DFT results

La2Pd4Sb2AsP in P-4m2, 1/1 superlattice / HISS+SOC / computed bandgap 0.00 eV
Co4Ag2AlSn in P4/mmm, 1 + 1 superlattice / LDA / net magnetic moment μ 0.31 Bohr magnetons per atom
FeCoNi3 in R3m / PBEsol / net magnetic moment μ 1.19 Bohr magnetons per atom
MgPbP2 in I-42d / PET-OMAD-S+D3(BJ) (machine-learned potential) / formation enthalpy 0.02 eV/atom